Simulation summary

aqueous [Ni(NH2OH)(OH)(H2O)4]⁺ ion, octahedral, triplet, ligand bound by 1 amine N, protonated at O on N; ligand, in any protonation state: hydroxylamine
functional: B3LYP-D4/C-PCM with no outer waters
bond length from Ni to the ligand's amine N: 2.102 Å
bond length from Ni to hydroxide: 2.012 Å
bond length from Ni to water: 2.129 Å